According to PET-MAD-S 1.6 (machine-learned potential), BaMgAg2Te2F2 (P4mm) (remark: without LO-TO splitting) has a highest Γ-point phonon frequency of 268 cm^-1.